Calculated properties

Q: What does rev-vdW-DF2 give for α-platinum(IV) oxide (space group P6_3mc, #186) (-2% biaxial strain in the (0001) plane)?
A: The energy relative to the unstrained cell is 12.82 meV/atom and the mean in-plane stress, positive in tension is -8.445 GPa.

Q: What does r2SCAN meta-GGA give for ordered In0.75Ga0.25N (space group I-42m, #121) (+3% biaxial strain in the (001) plane, other dimensions held)?
A: The energy relative to the unstrained cell is 24.14 meV/atom and the mean in-plane stress, positive in tension is 8.621 GPa.

Task: estimate the MACE-MPA-0 (machine-learned potential) result for wurtzite-derived Mg2PN3 (-1% uniaxial strain along [001]).
Answer: energy relative to the unstrained cell 0.562 meV/atom and uniaxial stress, positive in tension -1.606 GPa

Q: What does DFT (PBEsol) give for K2MgH3F (space group Immm, #71) (-1% biaxial strain in the (001) plane)?
A: The energy relative to the unstrained cell is 0.704 meV/atom and the mean in-plane stress, positive in tension is -0.751 GPa.

Q: What does DFT (PBEsol) give for AgF2H (space group P63/mmc) (+1.5% shear strain between [1-100] and [0001])?
A: The energy relative to the unstrained cell is 0.035 meV/atom and the shear stress is 0.055 GPa.

Task: estimate the MS-B86bl result for β-tellurium trioxide (-3% biaxial strain in the (11-20) plane).
Answer: energy relative to the unstrained cell 22.43 meV/atom and mean in-plane stress, positive in tension -9.881 GPa

Task: estimate the DFT-LDA result for ZB gallium(III) arsenide (+1.2% uniaxial strain along [111]).
Answer: energy relative to the unstrained cell 1.346 meV/atom and uniaxial stress, positive in tension 1.593 GPa

Task: estimate the r2SCAN+D3(BJ) result for laitakarite (Bi4Se3) (+3% biaxial strain in the (0001) plane).
Answer: energy relative to the unstrained cell 11.97 meV/atom and mean in-plane stress, positive in tension 2.066 GPa

Task: estimate the r2SCAN meta-GGA result for tetragonal strontium hafnate (+3% biaxial strain in the (001) plane).
Answer: energy relative to the unstrained cell 23.17 meV/atom and mean in-plane stress, positive in tension 8.661 GPa

Q: What does r2SCAN+D3(BJ) give for Ca3MgO4 (space group Cmmm, #65) (+1.6% uniaxial strain along [001], other dimensions held)?
A: The energy relative to the unstrained cell is 2.306 meV/atom and the uniaxial stress, positive in tension is 3.625 GPa.

Task: estimate the PET-OMAD-S+D3(BJ) (machine-learned potential) result for chalcopyrite AgGaSe2 (space group I-42d) (+2.4% uniaxial strain along [110]).
Answer: energy relative to the unstrained cell 2.085 meV/atom and uniaxial stress, positive in tension 1.091 GPa

Q: What does MACE-MPA-0 (machine-learned potential) give for cesium hexafluoroosmate(V) (CsOsF6) (space group R-3m, #166) (+2.4% shear strain between [1-100] and [11-20])?
A: The energy relative to the unstrained cell is 0.291 meV/atom and the shear stress is 0.183 GPa.

Q: What does DFT-LDA give for Cu2CdSnSSe3 (space group Cm, #8) (+3% uniaxial strain along [010])?
A: The energy relative to the unstrained cell is 4.414 meV/atom and the uniaxial stress, positive in tension is 2.173 GPa.

Task: estimate the AM05 result for AlSiCN (space group P3m1, #156) (-2.4% uniaxial strain along [11-20], other dimensions held).
Answer: energy relative to the unstrained cell 8.718 meV/atom and uniaxial stress, positive in tension -11.20 GPa

Task: estimate the r2SCAN+D3(BJ) result for KNO3 (space group R3m) (+1% biaxial strain in the (10-10) plane, other dimensions held).
Answer: energy relative to the unstrained cell -0.105 meV/atom and mean in-plane stress, positive in tension 0.481 GPa

Task: estimate the GFN1-xTB (tight binding) result for Be3ZnSeTe3 (space group Pm, #6) (-1% biaxial strain in the (100) plane).
Answer: energy relative to the unstrained cell 2.495 meV/atom and mean in-plane stress, positive in tension -1.823 GPa

Q: What does r2SCAN+D3(BJ) give for cinnabar (mercuric sulfide) (space group P3_221, #154) (+0.8% biaxial strain in the (11-20) plane)?
A: The energy relative to the unstrained cell is 0.477 meV/atom and the mean in-plane stress, positive in tension is 0.396 GPa.

Q: What does MACE-MPA-0 (machine-learned potential) give for BaPdSiGe2 (space group I4mm, #107) (+3% biaxial strain in the (100) plane)?
A: The energy relative to the unstrained cell is 13.14 meV/atom and the mean in-plane stress, positive in tension is 3.065 GPa.

Task: estimate the rigid-ion Morse (force field) result for BZO (BaZrO3) (space group I4/mcm, #140) (+4.5% shear strain between [110] and [001]) (remark: doubtful).
Answer: energy relative to the unstrained cell 7.758 meV/atom and shear stress 3.748 GPa

Q: What does MS0 give for Ba2ZrPbO6 (space group Fm-3m, #225) (+1% uniaxial strain along [111])?
A: The energy relative to the unstrained cell is 0.780 meV/atom and the uniaxial stress, positive in tension is 1.851 GPa.

Q: What does DFT-LDA give for SiSn (space group P63mc) (+1% biaxial strain in the (0001) plane)?
A: The energy relative to the unstrained cell is 2.393 meV/atom and the mean in-plane stress, positive in tension is 1.420 GPa.

Q: What does PET-OMat-S (machine-learned potential) give for Pb2Sn2Se2STe (space group Cm) (+2% biaxial strain in the (001) plane)?
A: The energy relative to the unstrained cell is 3.646 meV/atom and the mean in-plane stress, positive in tension is 0.900 GPa.

Task: estimate the DFT (PBEsol) result for AgCu2PS4 (space group Pmn2_1, #31) (-1.6% biaxial strain in the (001) plane).
Answer: energy relative to the unstrained cell 4.173 meV/atom and mean in-plane stress, positive in tension -2.334 GPa

Task: estimate the r2SCAN meta-GGA result for CN (space group Pnnm) (+2.4% biaxial strain in the (010) plane, other dimensions held).
Answer: energy relative to the unstrained cell 22.89 meV/atom and mean in-plane stress, positive in tension 23.52 GPa

Task: estimate the PET-OMAD-S (machine-learned potential) result for Sr2MgAlIn2 (space group Cm, #8) (+2.25% uniaxial strain along [010]).
Answer: energy relative to the unstrained cell 2.204 meV/atom and uniaxial stress, positive in tension 1.288 GPa